Simulation summary

Calculations on tetragonal ZnRb₂SiTe₄ (space group I-42m, tetragonal) with r²SCAN yield a conduction-band effective mass of 0.39 m_e.

With GGA-PBEsol, we obtain for Al3P2As (space group I-4m2) (remark: doubtful) a conduction-band effective mass of 0.32 m_e.

With HSE, we obtain for monoclinic In₂Ag₂TeSe₃ (space group C2, monoclinic) a conduction-band effective mass of 0.09 m_e.

Calculations on tetragonal HfCu₂MgTe₄ (space group I-42m, tetragonal) with HSE (remark: doubtful) yield a conduction-band effective mass of 0.45 m_e.

With r²SCAN, we obtain for monoclinic Sr₂Ca₂Zn₂P₂BiSb (space group Cm, monoclinic) (remark: doubtful) a conduction-band effective mass of 0.28 m_e.

Calculations on GeSi4C5 (space group I-4) with v2-sregTM (remark: doubtful) yield a conduction-band effective mass of 0.30 m_e.

Calculations on In6Te3Se2S (space group P1) with rVV10 yield a conduction-band effective mass of 0.16 m_e.

Calculations on orthorhombic PdKCsCl₄ (space group Pmmm, orthorhombic) with GGA-PBEsol (remark: doubtful) yield a conduction-band effective mass of 1.22 m_e.

With AM05, we obtain for monoclinic Zn₂Cd₂S₃Se (space group Pm, monoclinic) a conduction-band effective mass of 0.13 m_e.

With rev-vdW-DF2, we obtain for rhombohedral Zr₃HfF₈ (space group R3m, rhombohedral) a conduction-band effective mass of 1.00 m_e.

With DFT-LDA, we obtain for tetragonal Al₂MgGeN₄ (space group I-42m, tetragonal) a conduction-band effective mass of 0.57 m_e.

With HSE, we obtain for monoclinic Al₂In₆Sb₅As₃ (space group Cm, monoclinic) a conduction-band effective mass of 0.04 m_e.

With HSE06+D3(BJ), we obtain for monoclinic BiScSe₂Cl₂ (space group Cm, monoclinic) a conduction-band effective mass of 0.55 m_e.

With r²SCAN, we obtain for monoclinic Zn₃BeTe₃S (space group Cm, monoclinic) (remark: doubtful) a conduction-band effective mass of 0.20 m_e.

With LDA+U, we obtain for tetragonal CoCsO₂ (space group P4/nmm, tetragonal) (remark: not the ground state; doubtful: it relaxed to a cell whose proportions differ from the given one's by over 8%) a conduction-band effective mass of 2.85 m_e.

Calculations on Ag3Al2GaSe6 (space group C2) with rSCAN yield a conduction-band effective mass of 0.13 m_e.

With GGA-PBEsol, we obtain for orthorhombic HgNa₂SiS₂Se₂ (space group Fmm2, orthorhombic) a conduction-band effective mass of 0.20 m_e.

With HSE, we obtain for cubic ZnIn₂MgF₆ (space group Fm-3m, cubic) a conduction-band effective mass of 0.43 m_e.

Calculations on tetragonal Li₂KSbSe₄ (space group I-42m, tetragonal) with GGA-PBEsol yield a conduction-band effective mass of 0.48 m_e.

Calculations on tetragonal InYO₂S (space group P4mm, tetragonal) with GGA-PBEsol yield a conduction-band effective mass of 0.24 m_e.

With r²SCAN, we obtain for monoclinic BaSi₄O₉ (space group C2, monoclinic) a conduction-band effective mass of 0.70 m_e.

With r²SCAN, we obtain for CuInSiO4 (space group Imma) a conduction-band effective mass of 0.62 m_e.

Calculations on rhombohedral SiSbSe₃ (space group R-3, rhombohedral) with r2SCAN+D3(BJ) yield a conduction-band effective mass of 0.18 m_e.

With r2SCAN+D3(BJ), we obtain for orthorhombic VAg₃S₂Se₂ (space group Cmm2, orthorhombic) (remark: doubtful) a conduction-band effective mass of 4.22 m_e.